When Ti₂TaAlC₂ (P6₃/mmc) is calculated with PET-OMat-S (machine-learned potential), the bulk modulus B is 168 GPa.